First-principles data

[r2SCAN+rVV10] perovskite-type SrTiO₃ in which barium replaces 3 of the strontium atoms in 4 formula units, lowest arrangement found, (001) film at +1% biaxial strain, space group Pmm2 (remark: not checked against measurements; for one orientation of the dopants): effective coordination number of Sr = 11.6, largest displacement of Sr from its ideal site = 0.15 Å, mean bond length of Ti = 1.951 Å, shortest bond of Ti = 1.862 Å, effective coordination number of Ti = 5.3, largest displacement of Ti from its ideal site = 0.18 Å
[r2SCAN+rVV10] polar orthorhombic (Pca21) HfO2 with Sr on 3.12% of the cation sites and compensating vacancies on 1.56% of the O sites, (001) film at -3% biaxial strain, one quasi-random Hf31SrO63 cell: effective coordination number of Sr = 6.1, mean bond length of Sr = 2.414 Å, effective coordination number of Hf = 6.7, mean bond length of Hf = 2.105 Å, effective coordination number of O = 3.4, mean bond length of O = 2.104 Å